DFT results

bixbyite In2O3 (Ia-3), interstitial O, charge +1, spin 1/2, about C1 symmetry, nucleus: In with 6 O at 2.16 to 2.23 Å, 4.69 Å from the atom with the most spin by DD-PBE0 on HSE06 geometries → quadrupolar coupling constant CQ of ¹¹⁵In 149 MHz, spin-up minus spin-down electron count in the atom's Voronoi cell 0.000 electrons
indium gallium zinc oxide (InGaZnO4) (P2/m, No. 10), Zn vacancy (V_{Zn}), Ga and Zn ordered in rows, charge +1, spin 1/2, about C1 symmetry, nucleus: In with 6 O at 2.15 to 2.23 Å, 4.69 Å from the atom with the most spin by PBEsol on HSE06 geometries (remark: the state is in doubt) → quadrupolar coupling constant CQ of ¹¹⁵In 187 MHz, spin-up minus spin-down electron count in the atom's Voronoi cell 0.000 electrons